{"formula": "InGaZnO4 in a low-density amorphous state at 5.53 g/cm³", "case": "Zn atom (bonded to 4 O; 2.89 Å from the defect) at interstitial H (charge -1; as a hydroxyl; nearest metals Ga at 2.2 Å, Zn at 2.4 Å, In at 2.7 Å, Ga at 2.8 Å and Zn at 2.9 Å)", "xc": "LAK on r²SCAN geometries", "remark": "such values missed their lab check; a learned potential made the glass; metals trap two of the electrons, and in HSE06 such forms are almost never as stable as charge +1; includes a lasting rearrangement of the glass", "C_Q (e²qQ/h) of ⁶⁷Zn [MHz]": 36.4}